## Ca₂PdZn₄Ge₃ [P4̄m2]
DFT (r2SCAN) results
product of resistivity and electron mean free path along the least favourable axis: 39.5 ×10⁻¹⁶ Ω m²

## Sc₄AsTe₂S [P2/m]
DFT (r2SCAN) results
product of resistivity and electron mean free path along the least favourable axis: 48.1 ×10⁻¹⁶ Ω m²

## Rh2CoSb [I4/mmm]
DFT (r2SCAN) results
product of resistivity and electron mean free path along the least favourable axis: 20.1 ×10⁻¹⁶ Ω m²
spin polarization P of the electric current: 52 %

## SrPd₅As₃ [Cmcm]
DFT (r2SCAN) results
product of resistivity and electron mean free path along the least favourable axis: 42.0 ×10⁻¹⁶ Ω m²